Computed values

Pb4Bi2Te (R-3m) by DFT-r2SCAN => width of the photon-energy range with indefinite permittivity 0.00 eV, chroma √(a*² + b*²) 1, L* colour parameter 93, a* value -1, colour coordinate b* 0.0, total solar absorptance of a smooth, flat surface 22 %
NbNS (P213) by r2SCAN+rVV10 => ΔEf -1.10 eV per atom